Calculated properties

formula & symmetry & system & method & result \\
\hline
monoclinic InK$_4$I$_3$Br$_2$ & C2/m, #12 & - & DFT-PBEsol & average volume per atom 39.4 Å3/atom \\
tetragonal GaCr$_4$ & I4/m, #87 & - & hybrid DFT (HSE06) & second-order elastic constant C$_{33}$ 445.3 GPa; second-order elastic constant C$_{44}$ 162.7 GPa; Poisson's ratio ν$_H$ in the Hill approximation 0.251; longitudinal acoustic velocity (polycrystalline average) 7.465 km s⁻¹; speed of sound (shear waves, polycrystal) 4.304 km s⁻¹; Debye temperature from elastic constants 627.5 K \\
InSn & P4/mmm & at 4 GPa & PBEsol+D3(BJ)-ATM & lowest Γ-point phonon frequency excluding acoustic modes (imaginary reported as negative) 35.28 cm^-1 \\
orthorhombic GaB$_4$N$_3$P$_2$ & Imm2, #44 & - & optB88-vdW & calculated direct band gap 1.267 eV \\